First-principles data

DFT (PBE) gives AgHg (space group P2_13) a formation energy of 0.09 eV per atom.